Calculated properties

formula & symmetry & functional & remark & highest phonon wavenumber at q = 0 (without LO–TO splitting) [cm-1] \\
\hline
Ni3Zr8Ge & P422 & r2SCAN meta-GGA & without LO-TO splitting & 228 \\
MgNbI4 & R-3m & rVV10 & without LO-TO splitting & 291 \\